Computed values

Li6TaBiO8 (space group Fmm2, orthorhombic), -1% uniaxial strain along [010]; r²SCAN+SOC; cell volume per atom: 9.7 A^3/atom
InSH (space group Pm, monoclinic), -2% uniaxial strain along [001]; PET-MAD-S 1.6+D3(BJ) (machine-learned potential); cell volume per atom: 21.5 A^3/atom